Formula & Symmetry & System & Functional & Remark & Result \\
\hline
tetragonal lead titanate & P4mm & chlorine interstitial (Cl_i) & DD-RSH-CAM & - & shortest Cl–O separation, defect charge +3 1.63 Å \\
beta-gallium oxide & - & chlorine interstitial (Cl_i) & HSE06 & - & shortest Cl–O separation, defect charge +1 1.83 Å; shortest Cl–O separation, defect charge -1 2.34 Å \\
B-niobium pentoxide & - & chlorine interstitial (Cl_i) & r2SCAN & - & shortest Cl–O separation, defect charge +5 1.51 Å; shortest Cl–O separation, defect charge +1 1.76 Å; shortest Cl–Nb separation, defect charge -1 2.46 Å \\
ceria (CeO2) & - & chlorine interstitial (Cl_i) & DD-RSH-CAM & - & shortest Cl–O separation, defect charge +5 1.63 Å; shortest Cl–O separation, defect charge +3 1.56 Å; shortest Cl–O separation, defect charge +1 1.65 Å; shortest Cl–O separation, defect charge -1 2.56 Å \\
argutite (germanium dioxide) & - & chlorine interstitial (Cl_i) & DD-RSH-CAM & - & shortest Cl–O separation, defect charge +3 1.60 Å; shortest Cl–O separation, defect charge +2 1.74 Å; shortest Cl–O separation, defect charge +1 1.69 Å; shortest Cl–Ge separation, defect charge -1 2.14 Å \\
B-Ta2O5 & C2/c & interstitial Cl & r2SCAN & this charge state isn't settled & shortest Cl–O separation, defect charge +5 1.52 Å; shortest Cl–O separation, defect charge +3 1.62 Å \\
anatase titanium dioxide & I41/amd & chlorine interstitial (Cl_i) & DD-RSH-CAM & this charge state isn't settled & shortest Cl–O separation, defect charge +5 1.49 Å; shortest Cl–O separation, defect charge +3 1.60 Å; shortest Cl–O separation, defect charge +1 1.68 Å; shortest Cl–O separation, defect charge 0 2.13 Å; shortest Cl–Ti separation, defect charge -1 2.34 Å \\
ferroelectric lithium niobate & - & chlorine interstitial (Cl_i) & r2SCAN & the guest may have taken a host atom's site & shortest Cl–O separation, defect charge +3 1.63 Å; shortest Cl–O separation, defect charge +1 1.76 Å \\